compound & space group & experiment & method & result \\
\hline
barium molybdate & P6̄, No. 174 & BaMoO4 (I41/a): density 4.975 g/cm³ (298 K) & DFT-r2SCAN & density 4.04 g/cm³; energy above competing phases 158 meV/atom; cohesive energy 5.77 eV/atom \\
Lu(SeO3)F & P21/c & - & r2SCAN+rVV10 & density 7.00 g/cm³; energy above competing phases -5 meV/atom; cohesive energy 5.38 eV/atom \\
beryllium & P6/mmm, No. 191 & Be (30-layer polytype, P63/mmc): density 1.85 g/cm³ (polycrystal, grade O-30H); Be (P63/mmc): cohesive energy 3.361 eV per atom (enthalpy of atomisation) & DFT-r2SCAN & density 1.85 g/cm³; energy above competing phases 192 meV/atom; cohesive energy 3.61 eV/atom; states at Fermi level 0.19 per eV per atom \\
neodymium orthoborate & Pnma, No. 62 & - & DFT-r2SCAN & density 5.74 g/cm³; energy above competing phases -82 meV/atom \\
Cs₆S₃Br₇ & P2, No. 3 & - & r2SCAN+rVV10 & density 4.15 g/cm³; energy above competing phases 27 meV/atom; cohesive energy 3.04 eV/atom \\
K₂AgBi & Cmcm, No. 63 & - & DFT-PBEsol & density 4.73 g/cm³ \\
KLi₂SbS₄ & I4̄2m, No. 121 & - & DFT-r2SCAN & density 2.62 g/cm³; energy above competing phases -9 meV/atom; cohesive energy 3.33 eV/atom \\
CaLaNSe & R3m, No. 160 & - & DFT-r2SCAN & density 5.14 g/cm³; energy above competing phases 97 meV/atom; cohesive energy 5.16 eV/atom \\
KTh₂Nb₃O₁₂ & Cmc2₁, No. 36 & - & DFT-r2SCAN & density 6.61 g/cm³; cohesive energy 6.93 eV/atom \\
KYSiS₄ & P2₁, No. 4 & - & DFT-r2SCAN & density 2.72 g/cm³; energy above competing phases -38 meV/atom; cohesive energy 4.71 eV/atom \\
LiThSb₂ & P4/nmm, No. 129 & - & r2SCAN+rVV10 & density 7.82 g/cm³; energy above competing phases 23 meV/atom; cohesive energy 4.29 eV/atom; states at Fermi level 0.24 per eV per atom \\
ThGaGe & P6̄m2, No. 187 & - & DFT-PBEsol & density 9.58 g/cm³; states at Fermi level 1.01 per eV per atom \\
CsCl-type LaCd & Pm3̄m, No. 221 & - & DFT-r2SCAN & density 6.87 g/cm³; energy above competing phases -31 meV/atom; states at Fermi level 0.98 per eV per atom \\
bismuth selenochloride & Pnma, No. 62 & - & r2SCAN+rVV10 & density 5.83 g/cm³; cohesive energy 2.98 eV/atom \\
CaPb₂F₆ & Immm, No. 71 & - & DFT-PBEsol & density 6.63 g/cm³ \\
Cs3SbOSe3 & Cmc21 & - & r2SCAN+rVV10 & density 4.49 g/cm³; energy above competing phases 54 meV/atom; cohesive energy 3.22 eV/atom \\